Calculated properties

In experiments on bulk Pd (Fm-3m), the band gap is 0 eV (a metal, no gap). With r2SCAN+rVV10, we obtain for the (111) facet of Pd [Fm-3m] (t_film = 4.5 Å) a calculated Eg of 0.00 eV. With r2SCAN, we obtain for the (11-20) facet of NaFeH3 [P6_3/mmc] (t_film = 7.5 Å) a net magnetic moment μ of 0.37 μB per atom. Calculations on the (110) facet of TaN [I4_1md] (t_film = 9.2 Å) with r2SCAN+SOC (remark: doubtful: it includes the strain energy of another functional's geometry) yield an E_surf of 3.18 J/m2. Calculations on the (10-10) facet of MgCuAs [P6_3mc] (t_film = 7.1 Å) with HSE06 yield a calculated minimum direct band gap of 0.708 eV. Calculations on a Co_Ir^0 center in W2IrCo [P4/mmm] (32-atom supercell, elemental reference states) with SOGGA11 (remark: doubtful: it includes the strain energy of another functional's geometry) yield a formation enthalpy of 0.66 eV. Calculations on HPbOI [C2/m] with rVV10 yield a calculated Eg of 2.04 eV. Calculations on Sr2PoS [P4/mmm] with rev-vdW-DF2 yield a ΘD (elastic) of 228.1 K. Calculations on NbVMo2Se6Te2 [Imm2] with r2SCAN+D3(BJ) yield a calculated Eg of 0.00 eV.